Simulation summary

1. AlNiCo2 (P4/mmm): PBEsol+SOC (remark: doubtful: it includes the strain energy of another functional's geometry) Ni3Al–Co3Al mixing energy (Pm-3m endmembers as reference) 3.768 meV per atom